DFT (PBEsol) run on Co2Ni (P-3m1), on the lattice of Co2Pt finished: mean distance to the closest neighbouring atom = 2.537 Å, average of the 12 shortest interatomic distances from the Ni site = 2.604 Å